Computed values

Bi<sub>4</sub>W<sub>2</sub>O<sub>11</sub>Te (P2/c), (100) surface plane by r2SCAN => ionization potential 5.34 eV
CsTaF<sub>6</sub> (R-3), (11-20) surface plane by r2SCAN => ionization potential 9.94 eV
Sc<sub>3</sub>GaO<sub>6</sub> (R-3), (21-34) surface plane by r2SCAN => ionization potential 5.66 eV
half-Heusler HfIrSb, (110) surface plane by r2SCAN => ionization potential 4.13 eV
Sr3Mg6Si5 (P63/m), (11-20) surface by r2SCAN => ionization potential 2.46 eV
TeO<sub>2</sub> (P-42<sub>1</sub>m), (001) surface plane by r2SCAN => ionization potential 6.31 eV
La<sub>2</sub>Si<sub>7</sub>C<sub>5</sub>N<sub>4</sub>F<sub>2</sub> (Cmc2<sub>1</sub>), (100) surface plane by r2SCAN => ionization potential 6.48 eV
Zn5(NO3)2(OH)8·2H2O (C2/m), (010) surface by r2SCAN+rVV10 => ionization potential 6.13 eV
Co4Cr2O9 (Pbcn), (100) surface by r2SCAN => ionization potential 5.50 eV
Mo<sub>2</sub>O<sub>3</sub> (R-3c), (0001) surface plane by r2SCAN+U => ionization potential 4.66 eV
MgAl<sub>2</sub>O<sub>4</sub> (R-3), (11-20) surface plane by r2SCAN => ionization potential 5.58 eV
AgScO<sub>2</sub> (R-3m), (10-17) surface plane by r2SCAN => ionization potential 4.95 eV
pyrochlore Gd<sub>2</sub>Mn<sub>2</sub>O<sub>7</sub>, (211) surface plane by r2SCAN => ionization potential 4.90 eV
BC2P (Pna21), (120) surface by r2SCAN => ionization potential 5.61 eV
Sr<sub>4</sub>Bi<sub>3</sub>Te (Im-3m), (211) surface plane by r2SCAN+rVV10 => ionization potential 3.03 eV
P2O5 (Pnma), (011) surface by r2SCAN => ionization potential 9.92 eV
Ti<sub>2</sub>Sn<sub>3</sub>O<sub>10</sub> (Pca2<sub>1</sub>), (150) surface plane by r2SCAN => ionization potential 7.13 eV
KMoSbO<sub>5</sub> (P2<sub>1</sub>/c), (120) surface plane by r2SCAN+rVV10 => ionization potential 6.12 eV
Cs<sub>3</sub>NbTe<sub>4</sub> (Pnma), (010) surface plane by r2SCAN+rVV10 => ionization potential 3.88 eV
KAuH<sub>3</sub> (I4/mmm), (100) surface plane by r2SCAN+rVV10 => ionization potential 4.94 eV
claudetite (As2O3) (P21/c), (010) surface by r2SCAN+rVV10 => ionization potential 6.28 eV
silver zinc titanium telluride Ag₂ZnTiTe₄ (I-42m), (0 0 1) face by r2SCAN => ionization potential 5.48 eV
Cd5GeAs2S4 (P-4m2), (116) surface by r2SCAN => ionization potential 5.55 eV
MgZnSe4 (P21/c), (010) surface by r2SCAN+rVV10 => ionization potential 5.41 eV